- Sr2NiSn6 (space group P-3m1, trigonal): r²SCAN elastic tensor component C11 64.7 GPa, elastic tensor component C12 22.9 GPa, elastic tensor component C13 29.8 GPa, elastic tensor component C33 91.4 GPa, elastic tensor component C44 20.8 GPa, elastic tensor component C14 -2.4 GPa
- C6H8BaN6O8 (space group P-1, triclinic): r2SCAN+rVV10 elastic tensor component C24 1.5 GPa, elastic tensor component C25 5.6 GPa, elastic tensor component C26 -17.2 GPa, elastic tensor component C34 5.7 GPa, elastic tensor component C35 10.7 GPa, elastic tensor component C36 -10.8 GPa
- TiFe5Al4 (space group P4/mmm, tetragonal): r²SCAN elastic tensor component C11 261 GPa, elastic tensor component C12 83.1 GPa, elastic tensor component C13 90.2 GPa, elastic tensor component C33 205 GPa, elastic tensor component C44 115 GPa, elastic tensor component C66 115 GPa
- YNiGa4 (space group Cmcm, orthorhombic): r²SCAN elastic tensor component C11 173 GPa, elastic tensor component C12 51.0 GPa, elastic tensor component C13 80.9 GPa, elastic tensor component C22 180 GPa, elastic tensor component C23 57.3 GPa, elastic tensor component C33 150 GPa